Calculated properties

| compound | symmetry | method | elastic constant C44 [GPa] | Poisson's ratio (Hill average) | longitudinal speed of sound in a polycrystal [km/s] | transverse speed of sound in a polycrystal [km/s] | elastic Debye temperature [K] |
|---|---|---|---|---|---|---|---|
| Fe3PdNi12 | P4/mmm | EAM (force field) | 109.6 | 0.314 | 5.273 | 2.747 | 407.5 |